Crystal, Space group, Functional, ΔE_f [eV/atom]
Sn3Si5, Pmm2, DFT-r2SCAN, 0.16